DFT results

Crystal, Symmetry, System, Functional, Remark, Fermi contact hyperfine coupling a_iso of ¹⁷O [MHz], ¹⁷O dipolar hyperfine coupling T (A∥ = a_iso + 2T) [MHz], CQ(¹⁷O) [MHz], Quadrupolar asymmetry parameter ηQ, Atomic spin population (Voronoi partitioning) [electrons], s contribution to the site's PAW-sphere spin magnetisation [electrons]
monoclinic hafnium dioxide, "P2_1/c, monoclinic", "C(O)–S(O) pair, charge -1, spin 1/2, on the O site with 4 Hf at a mean 2.20 Å and the O site with 3 Hf at a mean 2.08 Å, about C1 symmetry, nucleus: O with 3 Hf at 2.02 to 2.18 Å, 4.25 Å from the atom with the most spin", HSE06 hybrid DFT, this charge is never the stable one, -5.48, -1.91, 0.68, 0.79, 0.011, 0.001